[PBEsol on r2SCAN+rVV10 geometries] slab model of the tetragonal ZrO2 (100) surface (P42/nmc, free-standing, 7 cation layers), indexed on a 3.6 × 3.6 × 5.2 Å cell, bare (remark: not checked against measurements): surface energy γ (mean of both faces) = 1.39 J m-2, energy measured from that of the bulk P21/c monoclinic structure = 541.9 meV per cation, total energy of the corresponding bulk phase relative to the bulk m-phase (P21/c) = 78.7 meV per cation, absolute difference in E_vac between the top and bottom surfaces = 0.01 eV
[HSE06 on r2SCAN+rVV10 geometries] polar o-phase (Pca21) HfO2 (101) film with 8 layers of metal ions and vacuum on both sides, polar axis c, with 1 × (OH⁻ added on the positive face and H⁺ added on the negative face) per 36 Å² cell (remark: not checked against measurements): surface energy γ (mean of both faces, relative to the crystal and free H2O at 0 K) = 1.25 J m-2, energy with respect to the bulk monoclinic (P21/c) phase and isolated H2O at 0 K = 426.7 meV per cation, total energy of the corresponding bulk phase relative to the bulk m-phase (P21/c) = 72.4 meV per cation, ΔE per surface charge pair added by H2O uptake, vs. the bare slab (negative if favorable) = -3.070 eV
[PBEsol on r2SCAN+rVV10 geometries] polar o-phase (Pca21) Hf0.5Zr0.5O2 (001) film with 6 layers of metal ions and vacuum on both sides, polar axis c, Hf and Zr in alternate planes, with 1 × (O replaced by N on the positive face and H⁺ added on the negative face) per 26 Å² cell (remark: not checked against measurements): surface energy γ (mean of both faces, relative to the crystal and free NH3 and H2O at 0 K) = 2.25 J m-2, E − E_ref (ref.: bulk monoclinic P21/c with isolated NH3 and H2O at 0 K) = 674.7 meV per cation, total energy of the corresponding bulk phase relative to the bulk m-phase (P21/c) = 55.8 meV per cation